Simulation summary

| crystal | case | theory | remark | result |
|---|---|---|---|---|
| Mo(110)-(2×1)-O (0.5 ML, threefold hollow sites) | reaction Ru(EtCp)2 → Ru(EtCp)* + EtCp* (Ru(EtCp)2 = bis(ethylcyclopentadienyl)ruthenium), 1.12 nm² supercell | optB88-vdW//r2SCAN+rVV10 | not checked against measurements | reaction energy (from the separated reactants to the adsorbed products, with the surface annealed) -0.80 eV |
| pristine Cu(111) | reaction HfCp2Me2 → Hf(C5H5)2Me* + Me* (HfCp2Me2 = bis(cyclopentadienyl)dimethylhafnium) at a full inhibitor layer of butanethiol (bound by BuSH → C4H9S* + ½ H2; 6.1 per nm²), 1.48 nm² supercell | optB88-vdW//r2SCAN+rVV10 | not checked against measurements; a product has no bond to the surface, and might desorb; a surface atom is drawn up, over an unknown barrier | reaction energy (from the separated reactants to the adsorbed products) 1.50 eV |
| Si(100)-(2×1) with Cl-Si-Si-Cl surface dimers (one Cl per dimer atom) | reaction Cl* + HfCp(NMe2)3 → NMe2* + Hf(C5H5)Cl(NMe2)2 (HfCp(NMe2)3 = (cyclopentadienyl)tris(dimethylamido)hafnium), 1.18 nm² supercell | optB88-vdW//r2SCAN+rVV10 | not checked against measurements | reaction energy (from the separated reactants to the adsorbed products) -1.47 eV; reaction energy (from the separated reactants to the separated products) -0.85 eV; desorption energy of the gaseous product 0.62 eV |
| amorphous Si3N4 with 4.3 F and 4.3 NH per nm² | reaction Ru(dmbd)(CO)3 → Ru(dmbd)(CO)2* + CO (Ru(dmbd)(CO)3 = tricarbonyl(2,3-dimethylbutadiene)ruthenium), 1.16 nm² cell | optB88-vdW//r2SCAN+rVV10 | not checked against measurements; its edge-sharing tetrahedra may be unusually reactive; one patch of a glass that a learned potential made; the slab has a lower form | reaction energy (from the separated reactants to the separated products) 0.57 eV |
| bare TiN(100) | reaction MoCl5 → MoCl4* + Cl* at a full inhibitor layer of imidazole (bound by imidazole → C3H3N2* + ½ H2; 3.9 per nm²), 1.78 nm² cell | r2SCAN+rVV10 | not checked against measurements; other bonds change too | reaction energy (from the separated reactants to the adsorbed products) -2.28 eV |
| amorphous WO3 with 4.1 OH per nm² (a model of tungsten's native oxide), carrying the product of MoF6 → MoF5* + F* | reaction MoF5* + H2 → MoHF4* + HF, 1.46 nm² cell | r2SCAN+rVV10 | not checked against measurements; one patch of a glass that a learned potential made; the precursor's own reaction is doubtful | reaction energy (from the separated reactants to the separated products) 1.06 eV; reaction energy (from the separated reactants to the separated products, with the surface annealed) 0.92 eV |
| OH-terminated amorphous HfO2 (6.7 OH nm⁻²) | reaction O-[C6H15Si]* + Hf(NMe2)4 → O-Hf(NMe2)3* + [C6H15Si]NMe2 (Hf(NMe2)4 = tetrakis(dimethylamido)hafnium) at a full inhibitor layer of butyl(dimethylamino)dimethylsilane (bound by SiMe2(nBu)(NMe2) + H* → SiC6H15* + C2H7N; 2.5 per nm²), less one molecule per cell,, 1.19 nm² supercell | ωB97M-V//r2SCAN+rVV10 | not checked against measurements; one patch of a glass that a learned potential made; other bonds change too | reaction energy (from the separated reactants to the adsorbed products) -0.33 eV; reaction energy (from the separated reactants to the separated products) -1.00 eV |
| pristine W(110) | reaction C6H18NSi2* → CH2* + C5H16NSi2* at a full inhibitor layer of hexamethyldisilazane (bound by SiMe3(NHSiMe3) → Si2C6H18N* + ½ H2; 2.0 per nm²), 1.48 nm² supercell | RPBE//r2SCAN+rVV10 | r2SCAN+rVV10 missed its lab check on layers' densities and losses; some of the layer's molecules broke further as it was packed; the products may lie far above their lowest places | reaction energy (to the adsorbed products) 0.26 eV |
| bare Co(0001) | reaction Co(CO)3(NO) → Co(CO)3* + NO*, 0.84 nm² cell | RPBE//r2SCAN+rVV10 | not checked against measurements | reaction energy (from the separated reactants to the adsorbed products, with the surface annealed) -0.99 eV |
| OH-terminated amorphous SiO2 (4.1 OH nm⁻²) | reaction O-[C10H23Si]* + Hf(NMe2)4 → O-Hf(NMe2)3* + [C10H23Si]NMe2 (Hf(NMe2)4 = tetrakis(dimethylamido)hafnium) at a full inhibitor layer of (dimethylamino)dimethyl(octyl)silane (bound by SiMe2(nOct)(NMe2) + H* → SiC10H23* + C2H7N; 2.8 per nm²), less one molecule per cell,, 1.45 nm² supercell | r2SCAN+rVV10 | not checked against measurements; one patch of a glass that a learned potential made; other bonds change too; the reference layer relaxed to a lower form; the slab has a lower form | reaction energy (from the separated reactants to the adsorbed products) -0.59 eV |
| amorphous MoO3 with 4.1 OH/nm² (model of the native oxide on Mo) | reaction MoCl5 → MoCl4* + Cl* at a full inhibitor layer of acetic acid (bound by AcOH + OH* → C2H3O2* + H2O; 4.1 per nm²), 1.46 nm² supercell | optB88-vdW//r2SCAN+rVV10 | not checked against measurements; a product has no bond to the surface, and might desorb; a structure isn't fully relaxed; may be too low, as electrons probably enter the slab's coarsely sampled conduction band; one patch of a glass that a learned potential made; the reference layer relaxed to a lower form | reaction energy (from the separated reactants to the adsorbed products) -1.59 eV |
| bare Ru(0001) | reaction Ru(tmm)(CO)3 → Ru(tmm)(CO)2* + CO* (Ru(tmm)(CO)3 = tricarbonyl(trimethylenemethane)ruthenium) at a full inhibitor layer of 1-hexene (bound by BuCHCH2 → C6H11* + ½ H2; 4.4 per nm²), less one molecule per cell,, 1.57 nm² cell | r2SCAN+rVV10 | not checked against measurements; other bonds change too; the inhibitors move aside, over an unknown barrier | reaction energy (from the separated reactants to the adsorbed products) -1.99 eV |
| wurtzite CoO(0001) with 5.7 bridging OH per nm² (a model of cobalt's native oxide) | reaction O-H* + Ru(cymene)(chd) → O-Ru(chd)(cymene·H)* (Ru(cymene)(chd) = (1,3-cyclohexadiene)(p-cymene)ruthenium), 1.40 nm² cell | rev-vdW-DF2//r2SCAN+rVV10 | not checked against measurements; this method nearly closes the oxide's gap | reaction energy (from the separated reactants to the adsorbed products) -0.10 eV |
| bare cubic TaN(100), distorted | reaction MoO2(acac)2 → C10H13MoO6* + H* (by C-H scission, on the surface's metal atoms; MoO2(acac)2 = bis(acetylacetonato)dioxomolybdenum), 1.54 nm² cell | rev-vdW-DF2//r2SCAN+rVV10 | not checked against measurements; a structure isn't fully relaxed; its electronic state is in doubt; other bonds change too; the ideal slab's distortion is peculiar to this cell | reaction energy (from the separated reactants to the adsorbed products) -6.94 eV |
| hydroxylated hexagonal La2O3(0001), with 10.0 OH per nm² | reaction Ru(EtCp)2 → Ru(EtCp)* + EtCp* (Ru(EtCp)2 = bis(ethylcyclopentadienyl)ruthenium), 1.20 nm² cell | HSE06-D3(BJ)//r2SCAN+rVV10 | not checked against measurements; the slab has a lower form; the surface has many forms, and lower ones may exist | reaction energy (from the separated reactants to the adsorbed products, with the surface annealed) 1.06 eV |
| Si0.5Ge0.5(100)-(2×1), with one H on each dimer atom | reaction Si-H* + SiH3Cl → Si-SiH3* + HCl, 1.22 nm² cell | rev-vdW-DF2//r2SCAN+rVV10 | not checked against measurements; one random arrangement of the alloy | reaction energy (from the separated reactants to the adsorbed products) 0.46 eV; reaction energy (from the separated reactants to the separated products) 0.54 eV; desorption energy of the gaseous product 0.08 eV |
| disordered RuO2 adlayer on Ru(0001) with surface OH coverage of 3.8 per nm² (model of native RuOx on Ru) | reaction Ru(chd)(CO)3 → Ru(chd)(CO)2* + CO (Ru(chd)(CO)3 = tricarbonyl(1,3-cyclohexadiene)ruthenium), 1.57 nm² supercell | r2SCAN+rVV10 | not checked against measurements; one patch of a glass that a learned potential made; other bonds change too | reaction energy (from the separated reactants to the adsorbed products) -0.56 eV; reaction energy (from the separated reactants to the separated products) -0.42 eV; desorption energy of the gaseous product 0.14 eV |
| AlN(0001), with NH2 on three in four of the top Al atoms and NH3 on the rest, carrying the product of Mo(C6H6)2 → Mo(C6H6)* + C6H6 | reaction Mo(C6H6)* + H2 → MoH(C6H6·H)*, 1.00 nm² supercell | optB88-vdW//r2SCAN+rVV10 | not checked against measurements; the polar slab has an unscreened field; the precursor's own reaction is doubtful | reaction energy (from the separated reactants to the adsorbed products) -0.37 eV |
| OH-terminated amorphous Al2O3 (7.2 OH nm⁻²) | reaction O-H* + MoO2Cl2 → O-MoO2Cl* + HCl at a full inhibitor layer of pinacolborane (bound by HBpin + H* → BC6H12O2* + H2; 2.7 per nm²), less one molecule per cell,, 1.11 nm² supercell | r2SCAN+rVV10 | not checked against measurements; one patch of a glass that a learned potential made; other bonds change too; the slab has a lower form | reaction energy (from the separated reactants to the adsorbed products) -1.59 eV; reaction energy (from the separated reactants to the separated products) -0.76 eV |